CoPtCu3Al3 (space group P4mm) (same cell size and shape as CoPtNi3Al3) was studied in GGA-PBEsol, where its calculated band gap equals 0.00 eV.